With r2SCAN+rVV10, we obtain for TaNCl (space group P21/m) an E_form of -1.44 eV per atom. Calculations on AuLi2PS4 (space group C2) with DFT (r2SCAN) yield an E_form of -0.71 eV per atom. Calculations on the potassium gold arsenide K2AuAs (space group Cmcm) with DFT (r2SCAN) yield an E_form of -0.62 eV per atom. With r2SCAN+rVV10, we obtain for W2SBr2 (space group Cmcm) an E_form of -0.55 eV per atom. Calculations on the rubidium lithium oxide RbLiO (space group P4/nmm) with r2SCAN+rVV10 yield an E_form of -1.55 eV per atom. With DFT (r2SCAN), we obtain for the lithium silver vanadium oxide LiAg2VO4 (space group I-42m) an E_form of -1.66 eV per atom. Calculations on beta-In2Se3 (space group R-3m) with r2SCAN+rVV10 yield an E_form of -0.66 eV per atom. In the lab, In2Se3 (SOL-A) shows a formation enthalpy of -78 kcal/mol (298 K). Calculations on ZrHfAsI2 (space group P3m1) with optB86b-vdW yield an E_form of -0.97 eV per atom. Calculations on RaB2S4 (space group P4/n) with r2SCAN+rVV10 yield an E_form of -1.10 eV per atom. Calculations on the calcium copper iron nitride Ca3Cu2FeN4 (space group Pmmm) with DFT (r2SCAN) yield an E_form of -0.55 eV per atom. With DFT (r2SCAN), we obtain for CaYO4B (space group R32) an E_form of -3.32 eV per atom. Calculations on CdIBr (space group C2/m) with r2SCAN+rVV10 yield an E_form of -0.81 eV per atom. Calculations on the cesium gallium oxide CsGaO2 (space group I-42d) with DFT (r2SCAN) yield an E_form of -1.98 eV per atom. With rev-vdW-DF2, we obtain for 2H-WSe2 an E_form of -0.55 eV per atom. Experiment gives it a formation enthalpy of -185.5 kJ/mol (powder, 298.15 K, fluorine combustion calorimetry). With DFT (r2SCAN), we obtain for Bi2HgSn2F4 (space group I4/mmm) an E_form of -1.45 eV per atom. With DFT (r2SCAN), we obtain for RbBe2BO3F2 (space group R32) an E_form of -3.04 eV per atom. Calculations on the barium telluride Ba4Te3 (space group I-43d) with r2SCAN+rVV10 yield an E_form of -1.73 eV per atom. Calculations on ordered CuPSe0.5S0.5 (space group P2_1) with DFT (r2SCAN) yield an E_form of -0.20 eV per atom. With DFT (r2SCAN), we obtain for the barium palladium hydride Ba2PdH5 (space group I4mm) an E_form of -0.53 eV per atom. With DFT (r2SCAN), we obtain for Pd2Be11 (space group R3m) an E_form of -0.26 eV per atom. With DFT (r2SCAN), we obtain for TlInS2 (space group I-42d) an E_form of -0.66 eV per atom. With DFT (r2SCAN), we obtain for OsHg3 (space group Pm-3m) an E_form of 0.77 eV per atom. With r2SCAN+D3, we obtain for TaAs2S2 (space group R3m) an E_form of -0.70 eV per atom. With r2SCAN+rVV10, we obtain for the potassium lithium arsenide K2LiAs (space group Cmcm) an E_form of -0.59 eV per atom.